Simulation summary

Task: estimate the r2SCAN result for the (21-31) facet of rhombohedral Bi6MoO12 in R-3 (remark: perhaps lowered by a distortion).
Answer: surface energy 0.42 J/m2

Q: What does r²SCAN+rVV10 give for the (101) facet of monoclinic C2SO4F4 in P2_1/c?
A: The surface energy is 0.12 J/m2.

Q: What does r2SCAN give for the (001) facet of tetragonal ZrMn4Al8 in I4/mmm?
A: The surface energy is 1.75 J/m2.

Task: estimate the r2SCAN result for the (11-20) facet of hexagonal TmPt3Ga2 in P6_3/mmc.
Answer: surface energy 1.50 J/m2

Task: estimate the r2SCAN result for the (203) facet of orthorhombic Zr2NbC3 in Pnma.
Answer: surface energy 1.57 J/m2

Q: What does r2SCAN give for the (411) surface of cubic BaZrO3 in Pm-3m?
A: The surface energy is 1.29 J/m2.

Q: What does r2SCAN give for the (10-11) facet of hexagonal Ho5Tl4 in P6_3/mcm?
A: The surface energy is 1.03 J/m2.

Q: What does r2SCAN give for the (103) facet of tetragonal CaIrSi3 in I4mm?
A: The surface energy is 1.34 J/m2.